DFT results

CoZnSn (P21/m, no. 11) | DFT-r2SCAN | Co 3d electron count per atom (filled states): 8.0 | DOS-weighted average of E − EF over occupied Co 3d states: -2.21 eV | Zn 3d electron count per atom (filled states): 10 | DOS-weighted average of E − EF over occupied Zn 3d states: -7.55 eV | Sn 5s electron count per atom (filled states): 1.6 | DOS-weighted average of E − EF over occupied Sn 5s states: -7.68 eV
AgTiTeO6 (C2/c, no. 15) | DFT-r2SCAN | Te 5p electron count per atom (filled states): 1.2 | DOS-weighted average of E − E_VBM over occupied Te 5p states: -5.84 eV | O 2p electron count per atom (filled states): 4.9 | DOS-weighted average of E − E_VBM over occupied O 2p states: -2.97 eV
Ca3AgAl3Sn2 (P-62m) | DFT-r2SCAN | Ag 4d electron count per atom (filled states): 9.7 | DOS-weighted average of E − EF over occupied Ag 4d states: -5.58 eV | Al 3p electron count per atom (filled states): 2.5 | DOS-weighted average of E − EF over occupied Al 3p states: -3.01 eV | Sn 5s electron count per atom (filled states): 1.5 | DOS-weighted average of E − EF over occupied Sn 5s states: -7.58 eV
Hf2CuBi (P21/m, no. 11) | DFT-r2SCAN | Hf 5d electron count per atom (filled states): 3.2 | DOS-weighted average of E − EF over occupied Hf 5d states: -2.02 eV | Cu 3d electron count per atom (filled states): 9.6 | DOS-weighted average of E − EF over occupied Cu 3d states: -3.73 eV | Bi 6s electron count per atom (filled states): 1.6 | DOS-weighted average of E − EF over occupied Bi 6s states: -12.05 eV
Rb4Ni3F10 (I4/mmm, no. 139) | r2SCAN+U | Rb 4p electron count per atom (filled states): 6.0 | DOS-weighted average of E − E_VBM over occupied Rb 4p states: -7.54 eV | Ni 3d electron count per atom (filled states): 8.1 | DOS-weighted average of E − E_VBM over occupied Ni 3d states: -1.51 eV | F 2p electron count per atom (filled states): 5.8 | DOS-weighted average of E − E_VBM over occupied F 2p states: -2.13 eV
BaAu6Bi2 (Immm) | r2SCAN+rVV10 | Bi 6p electron count per atom (filled states): 3.4 | DOS-weighted average of E − EF over occupied Bi 6p states: -3.40 eV
SrPtAuBi2 (P21/m) | r2SCAN+rVV10 | Pt 5d electron count per atom (filled states): 9.2 | DOS-weighted average of E − EF over occupied Pt 5d states: -3.13 eV | Au 5d electron count per atom (filled states): 9.7 | DOS-weighted average of E − EF over occupied Au 5d states: -4.78 eV | Bi 6s electron count per atom (filled states): 1.9 | DOS-weighted average of E − EF over occupied Bi 6s states: -11.22 eV
CuZrSnS4 (Imma, no. 74) | DFT-r2SCAN | S 3p electron count per atom (filled states): 4.7 | DOS-weighted average of E − EF over occupied S 3p states: -3.89 eV
quadruple perovskite Cs4Bi2CdCl12 | r2SCAN+rVV10 | Cs 5p electron count per atom (filled states): 6.0 | DOS-weighted average of E − E_VBM over occupied Cs 5p states: -6.64 eV | Bi 6s electron count per atom (filled states): 1.9 | DOS-weighted average of E − E_VBM over occupied Bi 6s states: -8.96 eV | Bi 6p electron count per atom (filled states): 1.9 | Cd 4d electron count per atom (filled states): 10
KGaUCl6 (P-31c, no. 163) | r2SCAN+U | U 5f electron count per atom (filled states): 2.7 | DOS-weighted average of E − E_VBM over occupied U 5f states: -0.94 eV | Cl 3p electron count per atom (filled states): 5.4 | DOS-weighted average of E − E_VBM over occupied Cl 3p states: -2.63 eV
Ba2In3Sn4 (Cmce) | DFT-r2SCAN | Ba 5p electron count per atom (filled states): 6.0 | DOS-weighted average of E − EF over occupied Ba 5p states: -13.92 eV | In 5s electron count per atom (filled states): 1.2 | DOS-weighted average of E − EF over occupied In 5s states: -5.50 eV | In 5p electron count per atom (filled states): 2.1 | DOS-weighted average of E − EF over occupied In 5p states: -3.41 eV
La4ReBr5 (C2/m, no. 12) | r2SCAN+rVV10 | Br 4p electron count per atom (filled states): 5.3 | DOS-weighted average of E − EF over occupied Br 4p states: -5.25 eV